DFT results

C$_{16}$H$_{12}$NiO$_{12}$ [P-1] by DFT-HSE06 -> calculated minimum direct energy gap 3.38 eV
Bi2Sn2Te2S3 [P-3m1] by DFT-HSE06 -> calculated minimum direct energy gap 0.41 eV, calculated E$_{g}$ (with SOC) 0.08 eV, calculated lowest direct bandgap including spin-orbit interaction 0.08 eV
LiScO2 [I41/amd] by GW (G₀W₀@r2SCAN) -> calculated minimum direct energy gap 6.78 eV, quasiparticle weight at the valence band maximum 0.77, spectral weight of the quasiparticle peak at the CBM 0.80
La2(SeO4)3 [C2/c] by DFT-HSE06 -> calculated minimum direct energy gap 6.19 eV, calculated E$_{g}$ (with SOC) 6.19 eV
YTb$_{2}$Na$_{3}$Te$_{6}$ [C2/m] by DFT-HSE06 (remark: 4f levels left out) -> calculated minimum direct energy gap 2.43 eV, calculated E$_{g}$ (with SOC) 1.48 eV, calculated lowest direct bandgap including spin-orbit interaction 2.30 eV
CrInO$_{4}$F [C2/m] by DFT-HSE06 -> calculated minimum direct energy gap 3.93 eV, calculated E$_{g}$ (with SOC) 3.82 eV
NdTa3O9 [P21/m] by DFT-HSE06 (remark: 4f levels left out) -> calculated minimum direct energy gap 4.99 eV, calculated E$_{g}$ (with SOC) 4.74 eV, calculated lowest direct bandgap including spin-orbit interaction 4.92 eV
NpK$_{2}$GeS$_{4}$ [P2/m] by DFT-HSE06 -> calculated minimum direct energy gap 1.74 eV